ThAsTe in P4/nmm by r²SCAN+rVV10 → shear modulus 38.9 GPa, E 101 GPa, transverse contraction ratio 0.29, volumetric mass density 8.80 g cm⁻³, bulk modulus 81.5 GPa, universal anisotropy index (5G_V/GR + KV/KR − 6) 0.12
monoclinic Tm5(BO3)2F9 in C2/c, no. 15 by r2SCAN → shear modulus 63.7 GPa, E 166 GPa, transverse contraction ratio 0.30, volumetric mass density 7.87 g cm⁻³, bulk modulus 135 GPa, universal anisotropy index (5G_V/GR + KV/KR − 6) 0.53
cubic K3OI in Pm-3m, no. 221 by r²SCAN+rVV10 → shear modulus 15.9 GPa, E 38.9 GPa, transverse contraction ratio 0.23, volumetric mass density 2.99 g cm⁻³, bulk modulus 23.6 GPa, universal anisotropy index (5G_V/GR + KV/KR − 6) 0.17
cubic Yb2Ge2O7 in Fd-3m, no. 227 by r2SCAN → shear modulus 128 GPa, E 322 GPa, transverse contraction ratio 0.26, volumetric mass density 8.44 g cm⁻³, bulk modulus 221 GPa, universal anisotropy index (5G_V/GR + KV/KR − 6) 0.02
tetragonal intermetallic ZrPt5Ga in P4/mmm, no. 123 by r2SCAN → shear modulus 89.1 GPa, E 235 GPa, transverse contraction ratio 0.32, volumetric mass density 16.5 g cm⁻³, bulk modulus 212 GPa, universal anisotropy index (5G_V/GR + KV/KR − 6) 0.24
tetragonal strontium magnesium platinum phosphide (Sr2MgPt7P3) in I-4m2, no. 119 by r2SCAN → shear modulus 57.2 GPa, E 152 GPa, transverse contraction ratio 0.33, volumetric mass density 12.1 g cm⁻³, bulk modulus 149 GPa, universal anisotropy index (5G_V/GR + KV/KR − 6) 0.18
MnCu6Ga in P-6m2 by r2SCAN → shear modulus 45.2 GPa, E 123 GPa, transverse contraction ratio 0.36, volumetric mass density 8.58 g cm⁻³, bulk modulus 143 GPa, universal anisotropy index (5G_V/GR + KV/KR − 6) 0.66
tetragonal intermetallic NbRu5Ga4 in P4/mmm, no. 123 by r2SCAN → shear modulus 105 GPa, E 274 GPa, transverse contraction ratio 0.30, volumetric mass density 10.4 g cm⁻³, bulk modulus 229 GPa, universal anisotropy index (5G_V/GR + KV/KR − 6) 0.02
K2ZnCr2O8·2H2O in C2/c by r2SCAN → shear modulus 18.9 GPa, E 48.4 GPa, transverse contraction ratio 0.28, volumetric mass density 2.96 g cm⁻³, bulk modulus 31.4 GPa, universal anisotropy index (5G_V/GR + KV/KR − 6) 1.2
tetragonal magnesium zirconium manganese germanide (MgZrMn2Ge2) in P4mm, no. 99 by r2SCAN → shear modulus 63.1 GPa, E 154 GPa, transverse contraction ratio 0.22, volumetric mass density 5.93 g cm⁻³, bulk modulus 92.3 GPa, universal anisotropy index (5G_V/GR + KV/KR − 6) 0.20
orthorhombic rubidium gallium hydride (RbGaH2) in Pnma, no. 62 by r2SCAN → shear modulus 11.9 GPa, E 29.2 GPa, transverse contraction ratio 0.23, volumetric mass density 3.29 g cm⁻³, bulk modulus 16.6 GPa, universal anisotropy index (5G_V/GR + KV/KR − 6) 1.4
NbPt4Zn3 in P4/mmm by r2SCAN → shear modulus 82.9 GPa, E 219 GPa, transverse contraction ratio 0.32, volumetric mass density 15.1 g cm⁻³, bulk modulus 206 GPa, universal anisotropy index (5G_V/GR + KV/KR − 6) 0.54
rhombohedral intermetallic BaRh2Cu in R-3m, no. 166 by r2SCAN → shear modulus 32.3 GPa, E 85.6 GPa, transverse contraction ratio 0.33, volumetric mass density 7.44 g cm⁻³, bulk modulus 76.7 GPa, universal anisotropy index (5G_V/GR + KV/KR − 6) 6.1
RuRh3In4 in P4/mmm by r2SCAN → shear modulus 76.7 GPa, E 201 GPa, transverse contraction ratio 0.31, volumetric mass density 11 g cm⁻³, bulk modulus 174 GPa, universal anisotropy index (5G_V/GR + KV/KR − 6) 0.28
monoclinic intermetallic W2Co3Ir3 in Pm, no. 6 by r2SCAN → shear modulus 152 GPa, E 389 GPa, transverse contraction ratio 0.28, volumetric mass density 17.6 g cm⁻³, bulk modulus 294 GPa, universal anisotropy index (5G_V/GR + KV/KR − 6) 0.19
orthorhombic magnesium nickel cobalt oxide (Mg14NiCoO16) in Pmmm, no. 47 by r²SCAN+U → shear modulus 130 GPa, E 311 GPa, transverse contraction ratio 0.20, volumetric mass density 3.98 g cm⁻³, bulk modulus 171 GPa, universal anisotropy index (5G_V/GR + KV/KR − 6) 0.11
monoclinic strontium lanthanum nitride (Sr3La2N4) in C2/m, no. 12 by r2SCAN → shear modulus 28.9 GPa, E 72.6 GPa, transverse contraction ratio 0.26, volumetric mass density 5.09 g cm⁻³, bulk modulus 45.4 GPa, universal anisotropy index (5G_V/GR + KV/KR − 6) 1.1
cubic rhodium silicide (Rh7Si) in Fm-3m, no. 225 by r2SCAN → shear modulus 143 GPa, E 365 GPa, transverse contraction ratio 0.28, volumetric mass density 11.5 g cm⁻³, bulk modulus 274 GPa, universal anisotropy index (5G_V/GR + KV/KR − 6) 0.42
CaLa2BiN in P4/mmm by r²SCAN+rVV10 → shear modulus 39.8 GPa, E 101 GPa, transverse contraction ratio 0.26, volumetric mass density 7.04 g cm⁻³, bulk modulus 70.8 GPa, universal anisotropy index (5G_V/GR + KV/KR − 6) 0.29
CaPdSi3 in I4mm by r2SCAN → shear modulus 38.9 GPa, E 103 GPa, transverse contraction ratio 0.33, volumetric mass density 4.36 g cm⁻³, bulk modulus 98.5 GPa, universal anisotropy index (5G_V/GR + KV/KR − 6) 0.40
Y4NiCu3 in Pm by r2SCAN → shear modulus 27.5 GPa, E 73.6 GPa, transverse contraction ratio 0.34, volumetric mass density 5.95 g cm⁻³, bulk modulus 74.8 GPa, universal anisotropy index (5G_V/GR + KV/KR − 6) 0.17
half-Heusler TiPtGe in F-43m by r2SCAN → shear modulus 67.4 GPa, E 178 GPa, transverse contraction ratio 0.32, volumetric mass density 9.97 g cm⁻³, bulk modulus 167 GPa, universal anisotropy index (5G_V/GR + KV/KR − 6) 0.58
orthorhombic ruthenium aluminum silicide (Ru6Al5Si) in Cmmm, no. 65 by r2SCAN → shear modulus 124 GPa, E 315 GPa, transverse contraction ratio 0.27, volumetric mass density 8.15 g cm⁻³, bulk modulus 232 GPa, universal anisotropy index (5G_V/GR + KV/KR − 6) 0.05
triclinic strontium hafnium tin oxide (Sr4Hf3SnO12) in P-1, no. 2 by r2SCAN → shear modulus 94.0 GPa, E 237 GPa, transverse contraction ratio 0.26, volumetric mass density 7.33 g cm⁻³, bulk modulus 167 GPa, universal anisotropy index (5G_V/GR + KV/KR − 6) 0.02
tetragonal lutetium boride (LuB4) in P4/mbm, no. 127 by r2SCAN → shear modulus 133 GPa, E 322 GPa, transverse contraction ratio 0.21, volumetric mass density 7.43 g cm⁻³, bulk modulus 187 GPa, universal anisotropy index (5G_V/GR + KV/KR − 6) 0.82 [experiment: density = 7.37 g/cm³ (tetragonal, theoretical density from lattice)]
hexagonal intermetallic BaMg6Ga4 in P-6m2, no. 187 by r2SCAN → shear modulus 33.4 GPa, E 80.7 GPa, transverse contraction ratio 0.21, volumetric mass density 3.82 g cm⁻³, bulk modulus 45.9 GPa, universal anisotropy index (5G_V/GR + KV/KR − 6) 0.37
monoclinic Rb2(OH)Br in P21/m, no. 11 by r²SCAN+rVV10 → shear modulus 8.2 GPa, E 21.4 GPa, transverse contraction ratio 0.31, volumetric mass density 3.49 g cm⁻³, bulk modulus 18.1 GPa, universal anisotropy index (5G_V/GR + KV/KR − 6) 2.5
monoclinic intermetallic PdCu2Au6 in C2/m, no. 12 by r2SCAN → shear modulus 29.3 GPa, E 82.7 GPa, transverse contraction ratio 0.41, volumetric mass density 16.4 g cm⁻³, bulk modulus 158 GPa, universal anisotropy index (5G_V/GR + KV/KR − 6) 1.8
tetragonal ruthenium gallium boride (Ru2GaB2) in I4/mmm, no. 139 by r2SCAN → shear modulus 136 GPa, E 346 GPa, transverse contraction ratio 0.27, volumetric mass density 9.04 g cm⁻³, bulk modulus 255 GPa, universal anisotropy index (5G_V/GR + KV/KR − 6) 0.13
triclinic lanthanum molybdenum oxide (La2Mo2O9) in P1, no. 1 by r2SCAN → shear modulus 35.8 GPa, E 94.1 GPa, transverse contraction ratio 0.31, volumetric mass density 5.49 g cm⁻³, bulk modulus 82.4 GPa, universal anisotropy index (5G_V/GR + KV/KR − 6) 0.49
Sr2Bi2O2Te3 in C2/m by r²SCAN+rVV10 → shear modulus 19.6 GPa, E 50.1 GPa, transverse contraction ratio 0.28, volumetric mass density 6.67 g cm⁻³, bulk modulus 36.4 GPa, universal anisotropy index (5G_V/GR + KV/KR − 6) 0.86
tetragonal intermetallic SrMgTiPt2 in I-4m2, no. 119 by r2SCAN → shear modulus 29.2 GPa, E 79.4 GPa, transverse contraction ratio 0.36, volumetric mass density 8.64 g cm⁻³, bulk modulus 93.2 GPa, universal anisotropy index (5G_V/GR + KV/KR − 6) 0.19